DFT results

Q: What does r²SCAN+U+rVV10 give for NiVO(OH)4·H2O (space group P1, #1)?
A: The magnetic moment per atom is 0.00 μB/atom.

Q: What does r²SCAN+rVV10 give for MnSb2Se4 (space group C2/m, #12)?
A: The mean atomic volume is 26.1 Å³/atom.